Simulation summary

AlBa on amorphous ZrO2
functional: r²SCAN
remark: a learned potential made the glass; this method failed a lab check: effective work function on HfO₂
effective work function: 3.560 eV

F-43m GaN(110) on F-43m BP(110)
functional: HSE06
valence offset (film less substrate): -2.06 eV

film of Pd3Sn on InP (100)
functional: r²SCAN
interface energy: 0.20 J/m²

Cd0.5Mg0.5Se0.9375Te0.0625/Zn0.5Mg0.5Te on Zn0.9375Cd0.0625Te(001)
functional: HSE06 + SOC
electron barrier from the first layer into the second: 1.049 eV
hole barrier from the first layer into the second: -0.789 eV
calculated first layer's gap: 2.163 eV
calculated second layer's gap: 2.422 eV

cubic LaMg (100) deposited on orthorhombic SiS2 (010)
functional: r2SCAN+rVV10 with HSE06 band edges
remark: this method failed a lab check: a barrier's change between two metals on one substrate
electron barrier: 2.11 eV
hole barrier: 1.76 eV

bcc Mo (100) on C-type Lu2O3 (100)
functional: r2SCAN+rVV10
remark: this method failed a lab check: work of separation
work of separation: 2.16 J/m²

film of Zr6FeAl2 on AlGaN2 (000-1)
functional: r2SCAN with HSE06 band edges
remark: this method failed its lab check
electron barrier: 1.01 eV
hole barrier: 3.17 eV

calcium hexaboride-type LaB6 (111)–Li (110) interface
functional: r2SCAN+rVV10
work of separation: 1.40 J/m²
work of adhesion (at most twice the metal's surface energy): 1.10 J/m²
contact angle: 0 degrees
spacing: 1.75 Å

film of NiGa on CdTe (110)
functional: r²SCAN
interface energy: 1.01 J/m²

rhombohedral trifluoride-type AlF3 (01−12)–Pb (001) interface
functional: r2SCAN+rVV10 with HSE06 band edges
electron barrier: 1.90 eV

4H-SiC with an a-Nd0.6Sc0.4O1.5 overlayer
functional: r2SCAN with hybrid band edges
remark: a learned potential made the glass; this method failed a lab check: barrier for electrons; 4f levels left out
electron barrier: 0.08 eV

orthorhombic PtSi (101) on tetragonal InGaSb2 (100) [zincblende (110)]
functional: r2SCAN+rVV10
shortest distance across: 2.42 Å
interface dipole: 0.80 eV

film of ZrRu2 on c-BN (001)
functional: r²SCAN
interface energy: 3.48 J/m²

P4/nmm BaHBr(001) on R-3m YOF(0001)
functional: r2SCAN+rVV10
work of separation: 0.28 J/m²
shortest distance across: 2.51 Å
interface dipole: 0.57 eV

anti-ThCr2Si2-type La2BiO2 (103) on zircon-type TbPO4 (110)
functional: r2SCAN+rVV10
remark: this method failed a lab check: work of separation
work of separation: 0.77 J/m²

orthorhombic Rb2S3 (100) on monoclinic As2Se3 (010)
functional: r2SCAN+rVV10
work of separation: 0.29 J/m²
shortest distance across: 2.98 Å
interface dipole: 0.20 eV

tetragonal LaOBr (001) on cubic FeCo (110)
functional: r2SCAN+rVV10
remark: this method missed its lab check
electronic permittivity of the film along the normal: 4.27

tetragonal CoSn2 (100) on tetragonal Ga2AsP (100) [zincblende (110)]
functional: r2SCAN+rVV10
shortest distance across: 2.54 Å
interface dipole: -0.36 eV

orthorhombic InGaN2 (100) [wurtzite (11-20)]/monoclinic Al2O3 (100) heterostructure
functional: r2SCAN+rVV10 with HSE06 band edges
valence offset (film less substrate): 1.47 eV
conduction offset (film less substrate): -3.58 eV

Al0.0625In0.9375As–AlSb0.875P0.125 heterointerface, strained to GaSb (001)
functional: HSE06 + SOC
electron barrier from the first layer into the second: 1.187 eV
hole barrier from the first layer into the second: -0.156 eV
calculated first layer's gap: 0.359 eV
calculated second layer's gap: 1.390 eV

film of TiZn2 on InAs (110)
functional: r2SCAN with HSE06 band edges
remark: this method failed its lab check
electron barrier: -0.47 eV
hole barrier: 0.72 eV

β-Al1.25In0.5Ga0.25O3–β-Ga2O3 heterointerface, strained to β-Al1.25In0.5Ga0.25O3 (−201)
functional: a dielectric-dependent hybrid + SOC
remark: this method failed a lab check: barrier for holes
hole barrier from the first layer into the second: 0.054 eV

rhombohedral LaAlO3 (11-20) (distorted by relaxation) on cubic RuAl (110)
functional: r2SCAN+rVV10
remark: this method missed its lab check
static permittivity of the film along the normal: 25.5

monolayer BiOBr on PdTe2
functional: r2SCAN+rVV10
unrelaxed work of separation: 0.218 J/m²
spacing: 3.503 Å
work function of the contact: 4.791 eV
change of vacuum level on adding the sheet: -0.049 eV